r2SCAN meta-GGA run on Ag3PTe4 [P-43m] finished: ρ = 5.862 g/cm^3, ⟨d_NN⟩ = 2.630 Å, lattice constant a = 6.258 Å, mean first-shell distance ⟨R⟩ for the Te site = 2.547 Å
WC run on Al2SnSe [I-42d], at 4 gigapascals finished: volume per atom = 24.9 Å^3/atom
MACE-MPA-0 (machine-learned potential) run on Co2Cu4AgTi [Pmm2] finished: bulk elastic modulus = 129 GPa
MS2 run on Li2InAlSSe3 [P1] finished: calculated E_g (direct) = 2.896 eV
r2SCAN meta-GGA run on NbSn2 [Fddd], -0.8% biaxial strain in the (001) plane finished: longest Sn–X distance (X = first-shell neighbor) = 3.631 Å, ε_zz (z normal to the (001) plane) = 0.535 %
MACE-MPA-0 (machine-learned potential) run on Sb4Te3 [R-3m], -4.5% uniaxial strain along [11-20], other dimensions held finished: elastic strain energy = 13.48 meV per atom, uniaxial stress (tension positive) = -2.972 GPa
HSE06 hybrid DFT run on CaBiAsO6 [P312] finished: volume per atom = 13.1 Å^3/atom
DFT (PBEsol) run on InScN2 [P3m1] finished: ΔE_f = -0.89 eV/atom
DFT (PBEsol) run on Mn3Fe4Co [P2/m], at 15 GPa finished: magnetic moment = 1.52 μB/atom
HSE06 hybrid DFT run on WSi4C5 [P3m1] finished: calculated VBM–CBM gap = 0.00 eV
r2SCAN meta-GGA run on Hf2PdSb3 [P-4m2] finished: volume per atom = 22.1 Å^3/atom
MACE-MPA-0 (machine-learned potential) run on LaCoAs [I4_1md] finished: bulk elastic modulus = 89 GPa
HSE06 hybrid DFT run on CoPtBr6 [C2/m], ferromagnetic (110) planes stacked antiferromagnetically finished: magnetic moment = 0.00 μB/atom
r2SCAN+rVV10 run on SrCaS2O8 [R-3] finished: electron effective mass m* = 0.48 m_0
DFT (PBEsol) run on Ce2FeGe4 [Amm2], -1% [100] uniaxial strain finished: magnetic moment = 0.13 μB/atom
mBEEF run on Pt10FeNi [P2/m] (remark: not the ground state) finished: magnetic moment = 0.54 μB/atom